Calculated properties

Task: estimate the PBEsol result for Co2MnMg (P4/mmm, no. 123) (biaxially strained by -1.5% in the (001) plane).
Answer: net moment 0.8 μB/atom